DFT results

r2SCAN run on amorphous silicon yttrium oxynitride (Si0.63Y0.37O1.388N0.284) (remark: a learned potential made the glass) finished: static dielectric constant = 9.81
r2SCAN run on a-Sn0.77Ga0.23Ox (remark: a learned potential made the glass) finished: static dielectric constant = 14.2
r2SCAN run on amorphous Hf70Al24La6 oxide (remark: a learned potential made the glass) finished: static dielectric constant = 17.0
r2SCAN run on a-Si0.5Ge0.29Al0.21O1.9 (remark: a learned potential made the glass) finished: static dielectric constant = 4.94
r2SCAN run on amorphous Zr74W26 oxide (remark: a learned potential made the glass) finished: static dielectric constant = 19.1
r2SCAN run on amorphous silicon calcium oxynitride (Si0.68Ca0.32O0.547N0.755) (remark: a learned potential made the glass) finished: static dielectric constant = 9.54
r2SCAN run on a-Hf0.49Sc0.35La0.16O1.75 (remark: a learned potential made the glass) finished: static dielectric constant = 20.3
r2SCAN run on a-Te0.51Si0.23Ge0.16Sb0.1 (remark: a learned potential made the glass) finished: static dielectric constant = 17.5
r2SCAN run on amorphous Si52H41N7 at 2.156 g/cm³ (remark: a learned potential made the glass) finished: static dielectric constant = 11.5
r2SCAN run on a-As0.3S0.26Ge0.24Se0.2 (remark: a learned potential made the glass) finished: static dielectric constant = 11.5
r2SCAN run on a-Al0.43B0.23P0.22Si0.12O1.78 (remark: a learned potential made the glass) finished: static dielectric constant = 4.73
r2SCAN run on a-Se0.64Ge0.14Si0.12Ga0.1 (remark: a learned potential made the glass) finished: static dielectric constant = 8.02
r2SCAN run on a-Hf0.62Zr0.33La0.05O1.98 (remark: a learned potential made the glass) finished: static dielectric constant = 22.0
r2SCAN run on amorphous indium tin gallium oxide (Sn/(In+Sn+Ga) = 0.24, Ga/(In+Sn+Ga) = 0.12) (remark: a learned potential made the glass) finished: static dielectric constant = 15.6
r2SCAN run on a-B0.54Si0.22K0.15Al0.09O1.46 (remark: a learned potential made the glass) finished: static dielectric constant = 5.06
r2SCAN run on amorphous aluminum silicon zirconium yttrium oxynitride (Al0.35Si0.28Zr0.19Y0.18O1.487N0.165) (remark: a learned potential made the glass) finished: static dielectric constant = 12.4
r2SCAN run on amorphous silicon aluminum hafnium oxynitride (Si0.4Al0.31Hf0.29O1.507N0.225) (remark: a learned potential made the glass) finished: static dielectric constant = 9.78
r2SCAN run on amorphous Zr62Ti38 oxide (remark: a learned potential made the glass) finished: static dielectric constant = 25.1
r2SCAN run on a-HfGeSiOx (Hf:Ge:Si = 58:30:12) (remark: a learned potential made the glass) finished: static dielectric constant = 12.2
r2SCAN run on amorphous hafnium aluminum zirconium oxynitride (Hf0.68Al0.18Zr0.14O1.437N0.315) (remark: a learned potential made the glass) finished: static dielectric constant = 20.0
r2SCAN run on a-HfZrSiOx (Hf:Zr:Si = 88:7:5) (remark: a learned potential made the glass) finished: static dielectric constant = 18.4
r2SCAN run on a-In-Ga-O (cation ratio In:Ga = 81:19) (remark: a learned potential made the glass) finished: static dielectric constant = 15.9
r2SCAN run on amorphous Sn52Zn25Al13W10 oxide (remark: a learned potential made the glass) finished: static dielectric constant = 13.6
r2SCAN run on a-Zr0.54Ta0.27Ti0.19O2.13 (remark: a learned potential made the glass) finished: static dielectric constant = 21.3
r2SCAN run on a-Si0.28Sr0.26Al0.23Zr0.23O1.62 (remark: a learned potential made the glass) finished: static dielectric constant = 10.8
r2SCAN run on amorphous indium tungsten oxide (W/(In+W) = 0.15) (remark: a learned potential made the glass) finished: static dielectric constant = 17.8
r2SCAN run on a-Y0.63Ta0.27Al0.1O1.77 (remark: a learned potential made the glass) finished: static dielectric constant = 19.9
r2SCAN run on a-Zr0.8Al0.2Ox (remark: a learned potential made the glass) finished: static dielectric constant = 21.2
r2SCAN run on a-Al0.6Zr0.29Lu0.11O1.64 (remark: a learned potential made the glass) finished: static dielectric constant = 12.5
r2SCAN run on amorphous Si35Zr15Te50 oxide (remark: a learned potential made the glass) finished: static dielectric constant = 13.3
r2SCAN run on amorphous zirconium hafnium oxynitride (Zr0.69Hf0.31O1.505N0.33) (remark: a learned potential made the glass) finished: static dielectric constant = 24.4
r2SCAN run on amorphous Al45B27Si23Ba5 oxide (remark: a learned potential made the glass) finished: static dielectric constant = 6.38